formula	symmetry	case	method	electron effective mass [m_e]
Cu1 F2 S1 Sb1	Cmcm, #63	-	r2SCAN	0.54
Be1 Sb2 Si1	I-42d, #122	-	LDA	0.30
InGa2S2Se	Cm	-	optB88-vdW	0.27
Ba2 S3 Si1 Te1	Cc, #9	-	PBEsol	1.05
Ag1 Au1 Cl4	C2/c, #15	nanosheet, 2L	optB88-vdW	1.68
Cd6 S9 Se2 Te1 Zn6	P31m, #157	-	r2SCAN	0.16
ordered GaSe0.5S0.5	R3m, #160	nanosheet, 2L	r2SCAN+D3(BJ)	0.43
BiGaTeO6	P312	-	LDA	0.48